cubic AlSb(1 1 1) surface (space group F4̄3m), 21.4 Å slab, with a stepped cut in a cell of 8.73 × 8.73 Å at 60°, on one of the slab's two faces, for the Sb atom 0.84 Å below the outermost atom
functional: r2SCAN meta-GGA
remark: the clean faces are a reconstruction, which may need heat to form; may depend on the slab's thickness
Bader charge: -1.49 e
shortest Sb-Al distance: 2.666 Å

cubic NaCl(1 1 1) surface (space group Fm3̄m), 16.2 Å slab, with a stepped cut in a cell of 7.92 × 7.92 Å at 60°, on one of the slab's two faces, for the Na atom 1.65 Å below the outermost atom
functional: r2SCAN meta-GGA
remark: may depend on the slab's thickness
Bader charge: 0.88 e
shortest Na-Cl distance: 2.633 Å

cubic TaN(1 0 0) surface (space group Fm3̄m), 15.4 Å slab, with a stepped cut in a cell of 3.11 × 6.22 Å, on one of the slab's two faces, for the N atom 2.32 Å below the outermost atom
functional: r2SCAN meta-GGA
remark: in r2SCAN the structure is unstable, or nearly so, even before it's strained; may depend on the slab's thickness; r2SCAN probably overstates the clean faces' magnetism; the clean faces are a reconstruction, which may need heat to form; the slab has begun to turn into another phase
Bader charge: -1.69 e
shortest N-Ta distance: 2.01 Å

cubic TiSrO₃(1 1 0) surface (space group Pm3̄m), cubic perovskite structure, 16.6 Å slab, with a stepped cut in a cell of 5.52 × 7.81 Å, for the Sr atom 1.03 Å below the outermost atom
functional: r2SCAN meta-GGA
remark: in r2SCAN the structure is unstable, or nearly so, even before it's strained; may depend on the slab's thickness
Bader charge: 1.62 e
shortest Sr-O distance: 2.476 Å